VCu2 (No. 139), (100) surface, 8.8 Å thin film by r2SCAN+D3(BJ)-ATM -> work function 4.32 eV